Cr3CN (No. 63), (110) surface, 7.9 Å thin film by v2-sregTM → electronic density of states near the Fermi level (within about 0.2 eV) 0.967 states/eV per atom
Ti2Ta (No. 191) by PBEsol → electronic density of states near the Fermi level (within about 0.2 eV) 1.310 states/eV per atom, average Fermi velocity 2.844 10⁵ m/s, Voigt–Reuss–Hill shear modulus 41.24 GPa, VRH Young's modulus 113.3 GPa, elastic constant C11 203.4 GPa, elastic constant C12 140.3 GPa
CaIrSn, film with its surfaces parallel to the (100) planes, with a thickness of about 11 Å, orientation given in the ordered crystal's own axes by rVV10 → electronic density of states near the Fermi level (within about 0.2 eV) 0.615 states/eV per atom
Y5Au4Al (No. 123), (110) surface, 5.0 Å thin film by r2SCAN (remark: doubtful) → electronic density of states near the Fermi level (within about 0.2 eV) 1.045 states/eV per atom
RuPt (No. 129) by BEEF-vdW → electronic density of states near the Fermi level (within about 0.2 eV) 0.902 states/eV per atom, average Fermi velocity 5.123 10⁵ m/s
ScZrZn2 (No. 225), (110) surface, 7.0 Å thin film by HSE06 → electronic density of states near the Fermi level (within about 0.2 eV) 0.714 states/eV per atom
RuFeIr3, film with its surfaces parallel to the (001) planes, with a thickness of about 10 Å, orientation given in the ordered crystal's own axes by r2SCAN (remark: doubtful) → electronic density of states near the Fermi level (within about 0.2 eV) 0.930 states/eV per atom, spin polarisation of the electronic states near the Fermi level -5.19 %, maximum site-projected spin moment 3.040 μB
Hf4S (P2/c) by r2SCAN+rVV10 → electronic density of states near the Fermi level (within about 0.2 eV) 0.516 states/eV per atom
CrMo2CN2 (No. 187), (11-20) surface, 8.5 Å thin film by PBEsol → electronic density of states near the Fermi level (within about 0.2 eV) 0.496 states/eV per atom
La2In (No. 62), (010) surface, 5.5 Å thin film by PBEsol → electronic density of states near the Fermi level (within about 0.2 eV) 1.478 states/eV per atom
V3Se4 (No. 176), (0001) surface, 6.6 Å thin film by vdW-DF3-opt1 → electronic density of states near the Fermi level (within about 0.2 eV) 0.994 states/eV per atom
BaYPt2P2 (No. 164), (11-20) surface, 8.2 Å thin film by v2-sregTM (remark: doubtful) → electronic density of states near the Fermi level (within about 0.2 eV) 0.700 states/eV per atom
Sc4TiAs5, film with its surfaces parallel to the (100) planes, ~8 Å slab cut parallel to {310} of the cubic parent structure, with Mg occupying the outermost Sc sites by PBEsol → electronic density of states near the Fermi level (within about 0.2 eV) 0.168 states/eV per atom
AgCu3Al3 (R3m), (11-20) surface, 5.5 Å film by r2SCAN (remark: doubtful: the cells may differ in a second way, such as a distortion that only some of them made, so their differences needn't come from the stated change) → electronic density of states near the Fermi level (within about 0.2 eV) 0.339 states/eV per atom
CaScB4 (No. 191) by HSE06 → electronic density of states near the Fermi level (within about 0.2 eV) 0.144 states/eV per atom
Cu6InSn (P-6m2) by HISS → electronic density of states near the Fermi level (within about 0.2 eV) 0.235 states/eV per atom
Mn2Fe3Ni2 (No. 12), (100) surface, 4.9 Å thin film by SCAN+rVV10 (remark: not the ground state) → electronic density of states near the Fermi level (within about 0.2 eV) 1.148 states/eV per atom, spin polarisation of the electronic states near the Fermi level -43.12 %, maximum site-projected spin moment 3.052 μB
BaCoSi2 (No. 59), (100) surface, 9.7 Å thin film by r2SCAN+rVV10 → electronic density of states near the Fermi level (within about 0.2 eV) 0.706 states/eV per atom
VNiGa (No. 194), (11-20) surface, 4.1 Å thin film by PBEsol → electronic density of states near the Fermi level (within about 0.2 eV) 1.192 states/eV per atom
Sc4HfAl2 (No. 166), (10-11) surface, 12.3 Å thin film by r2SCAN+SOC → electronic density of states near the Fermi level (within about 0.2 eV) 1.031 states/eV per atom
MnPdTe2 (No. 160), freestanding sheet, thickness of 2 layers by rVV10 → electronic density of states near the Fermi level (within about 0.2 eV) 0.492 states/eV per atom, spin polarisation of the electronic states near the Fermi level 34.76 %, maximum site-projected spin moment 3.730 μB
YCu3P2 (No. 164) by HSE06 → electronic density of states near the Fermi level (within about 0.2 eV) 0.037 states/eV per atom
HfPt3Pd4 (Immm), (010) surface, 9.9 Å film by BEEF-vdW → electronic density of states near the Fermi level (within about 0.2 eV) 0.835 states/eV per atom
RuCoNi2 (No. 166), (10-10) surface, 5.1 Å thin film by optPBE-vdW → electronic density of states near the Fermi level (within about 0.2 eV) 1.654 states/eV per atom, spin polarisation of the electronic states near the Fermi level -32.90 %, maximum site-projected spin moment 1.817 μB
SrTl3, film with its surfaces parallel to the (111) planes, ≈8 Å thick, Sr → Ca substitution at the outermost Sr sites by PBEsol (remark: doubtful: the k-mesh, or the interpolation on it, may be too coarse) → electronic density of states near the Fermi level (within about 0.2 eV) 0.762 states/eV per atom
Co5Pd (No. 123) by PBEsol → electronic density of states near the Fermi level (within about 0.2 eV) 1.129 states/eV per atom, spin polarisation of the electronic states near the Fermi level -72.82 %, Voigt–Reuss–Hill shear modulus 101.5 GPa, VRH Young's modulus 265.5 GPa, elastic constant C11 397.8 GPa, elastic constant C12 95.77 GPa
ScNi2Ge2 (No. 139), (100) surface, 7.7 Å thin film by vdW-DF-C09 → electronic density of states near the Fermi level (within about 0.2 eV) 0.780 states/eV per atom
Ru2CuAl3 (No. 123), (110) surface, 8.6 Å thin film by HSE06 → electronic density of states near the Fermi level (within about 0.2 eV) 0.323 states/eV per atom
Ta3Al, (010) film, about 10 Å thick (on the ordered crystal's own axes) by HSE12 → electronic density of states near the Fermi level (within about 0.2 eV) 0.540 states/eV per atom
YbVO3 (Pnma), (001) surface, 7.8 Å film by r2SCAN (remark: 4f moments left out) → electronic density of states near the Fermi level (within about 0.2 eV) 0.180 states/eV per atom, spin polarisation of the electronic states near the Fermi level 100 %, maximum site-projected spin moment 1.284 μB
BaSrMgPd (R3m), (11-20) surface, 4.6 Å film by HSE06 → electronic density of states near the Fermi level (within about 0.2 eV) 0.443 states/eV per atom
Sc3BiTe2 (No. 71), (001) surface, 6.2 Å thin film by r2SCAN+SOC → electronic density of states near the Fermi level (within about 0.2 eV) 0.601 states/eV per atom